| formula | system | method | remark | result |
|---|---|---|---|---|
| amorphous In-Ga oxide (In:Ga = 2:1) | In atom (bonded to 4 O at 2.05 to 2.08 Å), defect-free, quenched sample 6 | LAK on r2SCAN geometries | such values missed their lab check, which had only other elements; a learned potential made the glass | ¹¹⁵In nuclear quadrupole coupling constant (C_Q) 153 MHz |
| amorphous In2O3 | In atom (bonded to 4 O; 3.18 Å from the defect) at interstitial H (charge +1; as a hydroxyl; nearest metals In at 2.7 Å, In at 2.7 Å, In at 2.7 Å, In at 3.2 Å and In at 3.8 Å) | LAK on r2SCAN geometries | such values missed their lab check, which had only other elements; a learned potential made the glass; the structure isn't a minimum in HSE06 | ¹¹⁵In nuclear quadrupole coupling constant (C_Q) -135 MHz |
| amorphous indium zinc oxide with an atomic In:Zn ratio of 1:5 | In atom (bonded to 6 O at 2.09 to 2.44 Å), defect-free, quenched sample 6 | LAK on r2SCAN geometries | such values missed their lab check, which had only other elements; a learned potential made the glass | ¹¹⁵In nuclear quadrupole coupling constant (C_Q) 155 MHz |
| In-Ga-Zn oxide (amorphous, 4:1:1 metal atomic ratio) | In atom (bonded to 5 O; 3.34 Å from the defect) at interstitial H (charge +1; as a hydroxyl; nearest metals Ga at 2.7 Å, Ga at 2.7 Å, In at 2.8 Å, In at 2.8 Å and In at 3.0 Å) | HSE06 on r2SCAN geometries | such values missed their lab check, which had only other elements; a learned potential made the glass | ¹¹⁵In nuclear quadrupole coupling constant (C_Q) 293 MHz |
| amorphous In-Zn oxide (In:Zn = 5:1) | In atom (bonded to 6 O at 2.13 to 2.29 Å), defect-free, quenched sample 5 | LAK on r2SCAN geometries | such values missed their lab check, which had only other elements; a learned potential made the glass | ¹¹⁵In nuclear quadrupole coupling constant (C_Q) 125 MHz |
| In-Ga-Zn oxide (amorphous, 10:1:1 metal atomic ratio) | In atom (bonded to 5 O; 3.51 Å from the defect) at an O vacancy holding one H (charge -1; as H on metal; the missing O was bonded to 3 In and 1 Ga; nearest metals In at 1.8 Å, Ga at 1.9 Å, In at 2.4 Å, In at 2.8 Å and In at 3.4 Å) | HSE06 on r2SCAN geometries | such values missed their lab check, which had only other elements; a learned potential made the glass; it may ionize in a larger cell; metals trap two of the electrons, and in HSE06 such forms are almost never as stable as charge +1 | ¹¹⁵In nuclear quadrupole coupling constant (C_Q) -156 MHz |
| In-Ga-Zn oxide (amorphous, 3:1:1 metal atomic ratio) | In atom (bonded to 5 O; 3.33 Å from the defect) at interstitial H (charge -1; as H on metal; nearest metals Zn at 1.6 Å, Ga at 1.8 Å, In at 3.1 Å, In at 3.3 Å and In at 3.3 Å) | DFT (r2SCAN) | such values missed their lab check, which had only other elements; a learned potential made the glass; usually not the lowest form at this charge | ¹¹⁵In nuclear quadrupole coupling constant (C_Q) 274 MHz; asymmetry parameter of the nuclear quadrupole interaction 0.48 |
| In-Ga-Zn oxide (amorphous, 2:1:2 metal atomic ratio) | In atom (bonded to 5 O; to 4 O without the defect; 3.63 Å from the defect) at an O vacancy (charge +2; the missing O was bonded to 2 In and 1 Zn; nearest metals In at 2.2 Å, In at 2.3 Å, Zn at 2.5 Å, Zn at 2.9 Å and Ga at 3.5 Å) | HSE06 on r2SCAN geometries | such values missed their lab check, which had only other elements; a learned potential made the glass | ¹¹⁵In nuclear quadrupole coupling constant (C_Q) 254 MHz |
| amorphous In-Zn oxide (In:Zn = 2:1) | In atom (bonded to 5 O; to 6 O without the defect; 2.48 Å from the defect) at an O vacancy holding one H (charge -1; as H on metal; the missing O was bonded to 3 In; nearest metals In at 1.7 Å, In at 2.3 Å, In at 2.5 Å, In at 3.0 Å and In at 3.0 Å) | DFT (r2SCAN) | such values missed their lab check, which had only other elements; a learned potential made the glass; the structure isn't a minimum in HSE06; it may ionize in a larger cell; metals trap two of the electrons, and in HSE06 such forms are almost never as stable as charge +1 | ¹¹⁵In nuclear quadrupole coupling constant (C_Q) -302 MHz; asymmetry parameter of the nuclear quadrupole interaction 0.80 |
| InGaZnO<sub>4</sub> quenched into the amorphous state at 3 K ps⁻¹ | In atom (bonded to 5 O; 3.26 Å from the defect) at interstitial H (charge -1; as H on metal; nearest metals Zn at 1.6 Å, Ga at 1.7 Å, Zn at 3.0 Å, Ga at 3.2 Å and In at 3.3 Å) | HSE06 on r2SCAN geometries | such values missed their lab check, which had only other elements; a learned potential made the glass; usually not the lowest form at this charge | ¹¹⁵In nuclear quadrupole coupling constant (C_Q) 188 MHz |
| amorphous indium gallium oxide with an atomic In:Ga ratio of 1:5 | In atom (bonded to 5 O at 2.07 to 2.16 Å), defect-free, quenched sample 6 | LAK on r2SCAN geometries | such values missed their lab check, which had only other elements; a learned potential made the glass | ¹¹⁵In nuclear quadrupole coupling constant (C_Q) 325 MHz |
| amorphous In-Ga-Zn oxide (In:Ga:Zn = 2:3:1) | In atom (bonded to 6 O at 2.05 to 2.37 Å), defect-free, quenched sample 6 | r2SCAN with semicore states | such values missed their lab check, which had only other elements; a learned potential made the glass | ¹¹⁵In nuclear quadrupole coupling constant (C_Q) -312 MHz |
| amorphous In-Ga-Zn oxide (In:Ga:Zn = 1:4:1) | In atom (bonded to 6 O at 2.04 to 2.58 Å), defect-free, quenched sample 7 | LAK on r2SCAN geometries | such values missed their lab check, which had only other elements; a learned potential made the glass | ¹¹⁵In nuclear quadrupole coupling constant (C_Q) -215 MHz |
| amorphous indium zinc oxide with an atomic In:Zn ratio of 1:1 | In atom (with a share of the trapped electrons; neighbours O at 2.10, 2.17, 2.24, 2.37 and 2.49 Å; nearest metal In at 3.07 Å; 1.82 Å from the defect) at an O vacancy with one H 2.2 Å away (charge -1; as H on metal; the missing O was bonded to 2 In and 1 Zn; the metals nearest to the vacant site are In at 1.6 Å, In at 1.8 Å, Zn at 2.3 Å, In at 3.2 Å and In at 3.3 Å) | DFT (r2SCAN) | such values missed their lab check, which had only other elements; a learned potential made the glass; the structure isn't a minimum in HSE06; it may ionize in a larger cell; metals trap two of the electrons, and in HSE06 such forms are almost never as stable as charge +1 | ¹¹⁵In nuclear quadrupole coupling constant (C_Q) -239 MHz; asymmetry parameter of the nuclear quadrupole interaction 0.77 |
| In-Ga-Zn oxide (amorphous, 2:1:3 metal atomic ratio) | In atom (bonded to 5 O; 2.28 Å from the defect) at an O vacancy (charge +2; the missing O was bonded to 3 In and 1 Zn; nearest metals In at 2.3 Å, In at 2.3 Å, In at 2.4 Å, Zn at 2.8 Å and Zn at 3.3 Å) | LAK on r2SCAN geometries | such values missed their lab check, which had only other elements; a learned potential made the glass | ¹¹⁵In nuclear quadrupole coupling constant (C_Q) 289 MHz |
| In-Ga-Zn oxide (amorphous, 3:2:1 metal atomic ratio) | In atom (bonded to 6 O; 3.84 Å from the defect) at an O vacancy holding one H (charge -1; as H on metal; the missing O was bonded to 2 In and 1 Ga; nearest metals Ga at 1.7 Å, In at 1.8 Å, In at 2.2 Å, Ga at 3.1 Å and Ga at 3.4 Å) | DFT (r2SCAN) | such values missed their lab check, which had only other elements; a learned potential made the glass; it may ionize in a larger cell; metals trap two of the electrons, and in HSE06 such forms are almost never as stable as charge +1 | ¹¹⁵In nuclear quadrupole coupling constant (C_Q) -131 MHz; asymmetry parameter of the nuclear quadrupole interaction 0.33 |
| amorphous In-Ga oxide (In:Ga = 3:1) | In atom (with a share of the trapped electrons; neighbours O at 2.12, 2.18, 2.19, 2.22 and 2.29 Å; nearest metal In at 3.07 Å; 2.4 Å from the defect) at an O vacancy (charge 0; the missing O was bonded to 4 In; nearest metals In at 1.7 Å, In at 2.2 Å, In at 2.4 Å, In at 2.8 Å and In at 3.3 Å) | LAK on r2SCAN geometries | such values missed their lab check, which had only other elements; a learned potential made the glass; it may ionize in a larger cell | ¹¹⁵In nuclear quadrupole coupling constant (C_Q) 97 MHz; asymmetry parameter of the nuclear quadrupole interaction 0.40 |
| amorphous indium zinc oxide with an atomic In:Zn ratio of 1:2 | In atom (bonded to 6 O; 3.80 Å from the defect) at an O vacancy holding one H (charge +1; as H on metal; the missing O was bonded to 2 In and 2 Zn; nearest metals Zn at 1.9 Å, In at 2.1 Å, In at 2.2 Å, Zn at 2.7 Å and Zn at 3.4 Å) | DFT (r2SCAN) | such values missed their lab check, which had only other elements; a learned potential made the glass; includes a lasting rearrangement of the glass | ¹¹⁵In nuclear quadrupole coupling constant (C_Q) -170 MHz; asymmetry parameter of the nuclear quadrupole interaction 0.81 |
| In-Ga-Zn oxide (amorphous, 1:2:1 metal atomic ratio) | In atom (bonded to 6 O at 2.10 to 2.41 Å), defect-free, quenched sample 5 | r2SCAN with semicore states | such values missed their lab check, which had only other elements; a learned potential made the glass | ¹¹⁵In nuclear quadrupole coupling constant (C_Q) -251 MHz |
| In-Ga-Zn oxide (amorphous, 5:1:6 metal atomic ratio) | In atom (bonded to 5 O; 3.31 Å from the defect) at an O vacancy holding two H (charge 0; as two H on metals; the missing O was bonded to 1 In and 2 Zn; nearest metals Zn at 1.9 Å, In at 2.1 Å, Zn at 2.1 Å, Zn at 2.8 Å and Zn at 3.0 Å) | HSE06 on r2SCAN geometries | such values missed their lab check, which had only other elements; a learned potential made the glass; includes a lasting rearrangement of the glass | ¹¹⁵In nuclear quadrupole coupling constant (C_Q) 106 MHz |